Calculated properties

r2SCAN on HSE06 geometries predicts that Fe on Si's site in diamond cubic Si (Fd-3m) (charge 0, spin 2, about Cs symmetry, nucleus: Si with 3 Si at 2.33 to 2.37 Å and 1 Fe at 2.39 Å, 2.39 Å from the atom with the most spin, mean of 2 alike) (remark: the isotropic part lacks core polarization) has a ²⁹Si Fermi contact term of -2.89 MHz and an A_dip(²⁹Si) (A∥ = A_iso + 2A_dip) of -2.69 MHz. HSE06 hybrid DFT predicts that a Ge-for-Si substitution (Ge_Si) in α-quartz O2Si (P3_221, #154) (charge -1, spin 1/2, about C1 symmetry, nucleus: Si with 4 O at 1.58 to 1.63 Å, 3.22 Å from the atom with the most spin) (remark: a lower, rearranged state exists; the isotropic part lacks core polarization) has a ²⁹Si Fermi contact term of -26.4 MHz and an A_dip(²⁹Si) (A∥ = A_iso + 2A_dip) of -1.24 MHz. DD-PBE0 on HSE06 geometries predicts that a carbon–silicon divacancy (V_C–V_Si) in zincblende CSi (3C polytype, charge 0, spin 1, about C3v symmetry, nucleus: Si with 4 C at 1.83 to 1.91 Å, 1.83 Å from the atom with the most spin, mean of 6 alike) (remark: the isotropic part lacks core polarization) has a ²⁹Si Fermi contact term of 9.45 MHz and an A_dip(²⁹Si) (A∥ = A_iso + 2A_dip) of -0.51 MHz. HSE06 hybrid DFT gives a B-for-Si substitution (B_Si) in N2OSi2 (Cmc2_1, #36) (charge 0, spin 1/2, about C1 symmetry, nucleus: Si with 1 O at 1.61 Å and 3 N at 1.69 to 1.81 Å, 1.81 Å from the atom with the most spin, mean of 2 alike) (remark: the isotropic part lacks core polarization) a ²⁹Si Fermi contact term of 26.9 MHz and an A_dip(²⁹Si) (A∥ = A_iso + 2A_dip) of 0.28 MHz. HSE06 hybrid DFT predicts that P on Si's site next to a vacancy of N in β-Si3N4 (P63/m) (charge -1, spin 1/2, on the N site with 3 Si at a mean 1.74 Å, about C1 symmetry, nucleus: Si with 4 N at 1.72 to 1.74 Å, 5.4 Å from the atom with the most spin) (remark: this charge is never the stable one; the isotropic part lacks core polarization) has a ²⁹Si Fermi contact term of -30.4 MHz and an A_dip(²⁹Si) (A∥ = A_iso + 2A_dip) of -1.61 MHz. DD-PBE0 on HSE06 geometries gives a C-for-Si substitution adjacent to a Si monovacancy (C_Si–V_Si) in zincblende Si0.5Ge0.5 (an ordered alloy, charge +1, spin 1/2, about Cs symmetry, nucleus: Si with 4 Ge at 2.39 to 2.44 Å, 5.63 Å from the atom with the most spin) (remark: sensitive to the k-mesh; the isotropic part lacks core polarization) a ²⁹Si Fermi contact term of -14.1 MHz and an A_dip(²⁹Si) (A∥ = A_iso + 2A_dip) of -2.59 MHz.